{"formula": "amorphous SiO2 with 4.1 F atoms/nm²", "case": "surface Si atom (bonded to 3 O, and to O of the adsorbate; 3.3 Å below the adsorbate-free surface's top heavy atom) beside reacted acetone (inserted into a surface Si-O bond), adsorption density 0.69 nm⁻²", "xc": "r2SCAN+rVV10", "remark": "one small patch, and a learned potential made the glass; the surface is metastable, as it has a lower form; other products may be lower", "shortest Si–O bond length [angstrom]": 1.62, "maximum Si–O bond length [angstrom]": 1.63, "distance from surface Si to the bonded O atom of the adsorbate [angstrom]": 1.61}